DFT results

We ran HSE06 on Mg₂AuAlO₄ in #10 and found that its theoretical direct band gap is 2.36 eV and its theoretical E_gap with SO coupling is 2.07 eV.